PBEsol gives TaNbP2 [Imm2] (-0.5% equibiaxial strain in (010)) a calculated bandgap energy of 0.00 eV.
PBEsol predicts that Ca4Bi2O [I4/mmm] has a lowest q = 0 optical phonon frequency ν_opt (minus sign if imaginary) of 59.64 cm⁻¹.